DFT results

monoclinic Ba<sub>2</sub>YAlO<sub>5</sub> (P2<sub>1</sub>/c, monoclinic), (100) face, O-terminated, with Ba beneath / DFT-r2SCAN / surface energy: 1.28 J/m2
baddeleyite-type NbON (P21/c), (11-1) surface, ending in O over N / DFT-r2SCAN / surface energy: 1.32 J/m2
orthorhombic TiCoP (Pnma, orthorhombic), (001) face, Co-terminated, with P beneath / DFT-r2SCAN / surface energy: 2.70 J/m2
orthorhombic YPd (Cmcm, orthorhombic), (110) face, Y-terminated, with Pd beneath / DFT-r2SCAN / surface energy: 1.37 J/m2
rhombohedral Bi<sub>6</sub>NbO<sub>12</sub> (R-3, rhombohedral), (21-34) face, terminated by 4 O, with Bi<sub>6</sub>NbO<sub>4</sub> beneath / DFT-r2SCAN / surface energy: 0.50 J/m2
Nb<sub>2</sub>AlC MAX phase, (10-10) face, terminated by a half layer of C, with Nb<sub>2</sub>Al beneath / DFT-r2SCAN / surface energy: 2.70 J/m2
tetragonal CuGaSiSe<sub>4</sub> (I-4, tetragonal), (100) face, terminated by a half layer of Se, with CuGaSi beneath / DFT-r2SCAN / surface energy: 0.44 J/m2
hexagonal TmAgSi (P-62m, hexagonal), (10-10) face, terminated by a half layer of TmAgSi, with Ag beneath / DFT-r2SCAN / surface energy: 1.57 J/m2
rhombohedral Ba<sub>3</sub>Y<sub>4</sub>O<sub>9</sub> (R32, rhombohedral), (10-11) face, O-terminated, with O and Ba beneath / DFT-r2SCAN / surface energy: 1.29 J/m2
Sr2ScIrO6 (C2/m), (001) surface, ending in half a plane of Sc over O / DFT-r2SCAN / surface energy: 1.67 J/m2
monoclinic Ca<sub>3</sub>IrO<sub>6</sub> (P2<sub>1</sub>/c, monoclinic), (10-1) face, O-terminated, with O beneath / DFT-r2SCAN / surface energy: 1.30 J/m2
orthorhombic CoB (Pnma, orthorhombic), (210) face, B-terminated, with Co beneath / DFT-r2SCAN / surface energy: 2.43 J/m2
tetragonal Nb<sub>6</sub>MoMn (I4/mmm, tetragonal), (100) face, Nb<sub>6</sub>MoMn-terminated, with Nb<sub>6</sub>MoMn beneath / DFT-r2SCAN / surface energy: 2.34 J/m2
CaMg2Ag (Cmcm), (010) surface, ending in Ca over 2 Mg / DFT-r2SCAN / surface energy: 0.66 J/m2
tetragonal Ba<sub>4</sub>In<sub>2</sub>Te<sub>2</sub>S<sub>5</sub> (P4/mbm, tetragonal), (001) face, terminated by a half layer of Te, with In beneath / r2SCAN+rVV10 / surface energy: 0.81 J/m2
orthorhombic TiAsTe (Immm, orthorhombic), (013) face, Te-terminated, with Ti, As and Te beneath / DFT-r2SCAN / surface energy: 0.75 J/m2
Ga7AlO12 (P-1), (110) surface, ending in Ga3AlO8 over 4 Ga / DFT-r2SCAN / surface energy: 0.71 J/m2
PdCrO2 (R-3m), (10-11) surface, ending in half a plane of Pd over O / DFT-r2SCAN / surface energy: 1.98 J/m2
triclinic SrCaCo(PO<sub>4</sub>)<sub>2</sub> (P-1, triclinic), (001) face, Co-terminated, with O beneath / r2SCAN+U / surface energy: 0.63 J/m2
orthorhombic HgZn<sub>2</sub>S<sub>3</sub> (Fdd2, orthorhombic), (010) face, HgZnS<sub>2</sub>-terminated, with S beneath / DFT-r2SCAN / surface energy: 0.39 J/m2
spinel ZnAl<sub>2</sub>S<sub>4</sub>, (311) face, terminated by a half layer of Al, with 3 S beneath / DFT-r2SCAN / surface energy: 0.72 J/m2
orthorhombic Ba<sub>4</sub>FeTaO<sub>8</sub> (Cmmm, orthorhombic), (041) face, BaO-terminated, with a half layer of Fe and 2 O beneath / r2SCAN+U / surface energy: 0.88 J/m2
tetragonal Pd<sub>2</sub>Si (P4/nmm, tetragonal), (100) face, terminated by a half layer of Pd<sub>2</sub>Si, with Pd<sub>2</sub>Si beneath / DFT-r2SCAN / surface energy: 1.38 J/m2
MnFeO(BO3) (Pnma), (010) surface, ending in MnFeO(BO3) over MnFeO(BO3) / r2SCAN+U / surface energy: 0.96 J/m2
Zr3WN6 (Cmc21), (110) surface, ending in N over ZrN / DFT-r2SCAN / surface energy: 0.97 J/m2
orthorhombic ZrNiSi (Pnma, orthorhombic), (001) face, Ni-terminated, with Si beneath / DFT-r2SCAN / surface energy: 2.40 J/m2
orthorhombic SrV<sub>3</sub>O<sub>7</sub> (Pnma, orthorhombic), (100) face, terminated by 2 O, with O beneath / r2SCAN+U / surface energy: 0.76 J/m2
monoclinic Y<sub>2</sub>B<sub>5</sub> (P2<sub>1</sub>/c, monoclinic), (001) face, terminated by a half layer of Y, with B beneath / DFT-r2SCAN / surface energy: 2.20 J/m2
Cd2Mn3O8 (C2/m), (100) surface, ending in Cd over 4 O / r2SCAN+U / surface energy: 0.97 J/m2
orthorhombic KCu<sub>2</sub>VS<sub>4</sub> (Ama2, orthorhombic), (010) face, S-terminated, with K beneath / DFT-r2SCAN / surface energy: 0.15 J/m2
monoclinic Fe<sub>2</sub>Co<sub>3</sub>Ni<sub>2</sub> (C2/m, monoclinic), (100) face, Fe-terminated, with Co beneath / DFT-r2SCAN / surface energy: 2.57 J/m2
tetragonal Eu<sub>3</sub>Bi<sub>2</sub>S<sub>4</sub>F<sub>4</sub> (I4/mmm, tetragonal), (101) face, F-terminated, with Eu and S beneath / r2SCAN+rVV10 / surface energy: 0.65 J/m2